DFT-r2SCAN gives intermetallic Ni2Cu8Au (space group C2/m) a permittivity at 633 nm (ε1) of -12 and a permittivity at 633 nm (ε2) of 16.